r²SCAN gives Li2MgZrO4 (I-4m2) (+0.8% uniaxial strain along [001]) a mean transverse strain of -0.131 %.
GGA-PBEsol predicts that LaAgOS (No. 156) (+2.4% uniaxial strain along [1-100]) has a mean transverse strain of -1.065 %.
GGA-PBE gives hcp Rh (-0.5% uniaxial strain along [0001]) a mean transverse strain of 0.160 %.
GGA-PBE gives wurtzite GaSb (P63mc) (-1.5% uniaxial strain along [0001]) a mean transverse strain of 0.309 %.
GGA-PBEsol gives KSnS₂ (No. 166) (+1% uniaxial strain along [0001]) a mean transverse strain of -0.338 %.
GGA-PBEsol predicts that CsMnCl₃ (No. 166) (+3% uniaxial strain along [1-100]) (remark: not the ground state) has a mean transverse strain of -0.658 %.
GGA-PBE gives ScInN₂ (No. 123) (+1.2% uniaxial strain along [110]) a mean transverse strain of -0.337 %.
GGA-PBE predicts that NbTaP2 (P-6m2) (-1% uniaxial strain along [1-100]) has a mean transverse strain of 0.264 %.
r²SCAN predicts that Sr2TiNbO6 (P4/mmm) (+2.4% uniaxial strain along [110]) has a mean transverse strain of -0.636 %.
GGA-PBE gives L11 PtCu (R-3m) (+2% uniaxial strain along [0001]) a mean transverse strain of -0.453 %.
PBE+D3(BJ) predicts that VMn₃O₈ (No. 166) (+2.25% uniaxial strain along [11-20]) has a mean transverse strain of -0.634 %.
GGA-PBEsol gives Fe₂Mn (No. 139) (-4.5% uniaxial strain along [110]) (remark: doubtful) a mean transverse strain of 2.293 %.